Computed values

With DFT (r2SCAN), we obtain for Cs<sub>2</sub>KRuF<sub>6</sub> in Fm-3m a formation energy per atom of -2.66 eV/atom.